In the lab, PbI2 (P-3m1) shows a static permittivity of 20.8. At the r2SCAN+rVV10 level, lead iodide [Pnma] shows an ε(0) of 23.4.